Calculated properties

Q: What does r2SCAN+rVV10 give for Ca4 N1 Si1 (Cmcm)?
A: The theoretical smallest direct band-gap energy E_g,dir is 0.48 eV.

Q: What does r2SCAN+rVV10 give for Br4 Cl2 Pu1 Rb2 (C2/m)?
A: The E_hull is 4 meV per atom.

Q: What does r2SCAN give for Fe1 Hf1 Ir4 Zn2 (P4/mmm)?
A: The V_zz at the Ir nucleus is -2.92 ×10²¹ V/m², the (V_xx − V_yy)/V_zz at the Ir site is 0.74, the magnitude of the Ir quadrupole coupling constant is 57.7 MHz and the highest-frequency Ir NQR line is 31.4 MHz.

Task: estimate the HSE06 result for Cr_Ga in cubic gallium monoarsenide.
Answer: trap level E_t − E_v (0/+) 0.01 eV, donor ionization energy (0/+) 1.34 eV, acceptor ionization energy (−/0) 0.67 eV and trap depth E_c − E_t (−/0) 0.68 eV
Experimentally, GaAs (F-43m) has a defect level above the valence band of 0.5 eV (for Cr, hole trap, donor-like, Cr3+/Cr4+ level of isolated Cr on Ga site, approximate, photocapacitance and DLTS), a defect level above the valence band of 0.4 eV (for Cr, donor, substitutional, absorption photoionization) and a defect level below the conduction band of 0.63 eV (for Cr, acceptor). Experimentally, GaAs (zincblende, F-43m) has a defect level above the valence band of 0.79 eV (for Cr, acceptor).

Task: estimate the r2SCAN+SOC result for holes in Sr2P2TeO9 (P-1) (remark: The holes are so heavy that they may hop rather than move in bands, which the calculation assumes).
Answer: highest power factor normalised by the relaxation time at 600 K 6.8 ×10¹⁰ W/(m K² s) and highest power factor normalised by the relaxation time at 900 K 7.1 ×10¹⁰ W/(m K² s)

Task: estimate the r2SCAN result for Ba2 Bi1 F8 (Imm2).
Answer: E_hull 52 meV per atom, cohesive energy of the solid 4.52 eV per atom and E_form (SOC) -3.256 eV per atom

Q: What does r2SCAN give for Ca1 Cr1 Ir1 O6 (P-31c)?
A: The lowest magnon velocity is 5.7 km s⁻¹.

Task: estimate the r2SCAN with HSE06 band edges result for Gd_Y in O7 Ta1 Y3 (C222₁) (4a site, fractional coordinates -0.03, 0, 0, growth limit where the defect forms most readily) (remark: Its formation energy is below zero at every Fermi level, so either the crystal takes up this defect in bulk, or a competing phase that would limit it isn't listed).
Answer: ΔE_f(q = 0) with the Fermi energy at the VBM -0.11 eV, ΔE_f(q = -1) with the Fermi energy at the VBM 4.40 eV and ΔE_f(q = -2) with the Fermi energy at the VBM 8.47 eV

Q: What does r2SCAN give for Au1 Ni1 Sr4 (C2/c)?
A: The magnitude of the Au quadrupole coupling constant is 110 MHz and the highest-frequency Au NQR line is 55.3 MHz.

Q: What does r2SCAN+rVV10 with HSE06 band edges give for Ba_Au in Au3 Nb1 Te4 (P-43m) (remark: further charges may be stable)?
A: The acceptor ionization energy (−/0) is 1.21 eV and the trap depth E_c − E_t (−/0) is 0.36 eV.

Q: What does r2SCAN+rVV10 with HSE06 band edges give for the TbTe (100)/4H SiC (0001)A interface (remark: this method failed a lab check: a barrier's change between two metals on one substrate; 4f levels left out)?
A: The φ_Bn is 1.47 eV and the φ_Bp is 1.67 eV.

Task: estimate the r2SCAN result for Y₃Ga₅O₁₂ (YGG) (Ia-3d) (temperature: 300 K).
Answer: third- to second-order force ratio F_3/F_2 in percent at classical thermal displacements 15, 4ph percentage of the scattering rate of heat-carrying modes 3 and percent of lattice heat conduction due to interband phonon tunneling 12